First-principles data

InAg₃Li₄S₄ [#215] by MACE-MPA-0 (machine-learned potential) → mean atomic volume 20.0 Å³/atom
Ta₃SnS₈ [#44] by LDA → DOS within ~0.4 eV of EF 0.525 states/eV per atom